TaCu$_2$Al [P4mm, no. 99], point defect Ga$_{\mathrm{Al}}$, 1 out of 8 by hybrid DFT (HSE06) → substitution energy 0.24 eV